First-principles data

| compound | system | theory | remark | spectral width of the emission at T = 300 K (h⁺ capture, initial q = 0) [eV] |
|---|---|---|---|---|
| luzonite-type Ga$_{0.75}$Al$_{0.25}$As | W interstitial (W$_{\mathrm{i}}$), ordered alloy | DD-RSH-CAM | a lower state may be missing; this method missed its lab check on levels | 0.21 |